According to r²SCAN, RbGeF$_{3}$ in R3m, #160 has a formation enthalpy of -2.59 eV atom⁻¹.
According to r²SCAN, RbGeBrF$_{3}$ in Cm, #8 has a formation enthalpy of -2.36 eV atom⁻¹.
At the r²SCAN level, CdSe$_{2}$O$_{5}$ in C2/c, #15 shows a formation enthalpy of -0.97 eV atom⁻¹. Measurements on CdSe2O5 (phase not stated) find a formation enthalpy of -827.7 kJ/mol (298 K, approximate, derived from dissolution enthalpy, acid solution calorimetry).
At the r²SCAN level, Na$_{2}$Zn$_{3}$SiAs$_{4}$ in Pm, #6 shows a formation enthalpy of -0.40 eV atom⁻¹.